Q: What does HSE06 at r2SCAN's lattice give for interstitial H next to interstitial O in diamond cubic Si (space group Fd-3m) (charge +1, Cs symmetry)?
A: The ⟨d(H–Si)⟩ (defect H, 2 neighbors, 64-site cell, 1 k-point) is 1.602 Å and the ⟨d(O–Si)⟩ (defect O, 2 neighbors, 64-site cell, 1 k-point) is 1.631 Å.

Task: estimate the DFT (r2SCAN) result for H_i–Va_N in β-Si3N4 (charge state +2, Cs symmetry).
Answer: interatomic distance d_H–Si from the defect H, averaged over 2 adjacent Si atoms 1.761 Å and net integrated spin magnetization 0 Bohr magnetons